DFT results

Within HSE06, As_i in zincblende GaP (remark: the guest may have taken a host atom's site) is found to have a distance from the As atom to its nearest neighbour, Ga (charge 0) of 2.39 Å.